Calculated properties

Crystal & Case & Theory & Remark & Result \\
\hline
uncovered (10-10) surface of hexagonal wurtzite-type ZnO & ordered monolayer of the phosphonic acid C11H25O3P (R-PO(OH)2 → RPO3H* + H*, R = undecyl, H* on a surface anion), areal density 3.98 nm⁻², 2-molecule supercell & BEEF-vdW on rev-vdW-DF2 geometries & this kind of calculation missed its lab check; such changes were mostly too negative; a proton has passed between the heads, so the equation gives their average form & surface-dipole contribution to the work function change on coating (vacuum-level step, no band bending) -0.14 eV \\
β-Si$_{3}$N$_{4}$(0001) surface terminated with 6.0 NH$_{2}$ and 6.0 NH per nm² & band of the symmetric N-H stretch of NH2 bonded to Si (one mode per cell) at the reacting site after the step Ru(chd)(CO)3 → Ru(chd)(CO)2* + CO (chd = 1,3-cyclohexadiene), in-plane cell area of 1.5 nm² & DFT (PBEsol) & such values missed their lab check in r2SCAN+rVV10; the product may have lower forms & ω$_{harm}$ 3393 cm^-1 \\
reaction Rh(CH2CHCHCH2)(Cp)* → Rh(cyclo[CCHCHCHCH])(CH2CHCHCH2)* + H* on Rh(111) precovered with 7.6 CO per nm² & in-plane cell area 1.57 nm² & r²SCAN+rVV10//rev-vdW-DF2 & the same calculation in rev-vdW-DF2 missed its lab check on clean surfaces' barriers; an adsorbate's ring lies on the surface, and has nearly left its metal; the barrier may be too low, as DFT didn't follow the whole path; the slab's lower magnetic state isn't used & E$_{TS}$ − E$_{IS}$, with the adsorbed reactant as initial state 0.83 eV \\
amorphous ternary oxide containing indium and zinc in a mole ratio of 5 to 1 & In atom (bonded to 6 O at 2.05 to 2.34 Å), quenched structure 5, no defects & DFT (r2SCAN) & such values missed their lab check, which had only other elements; a learned potential made the glass & ¹¹⁵In NQCC (C_Q) 270 MHz; η (EFG) 0.81 \\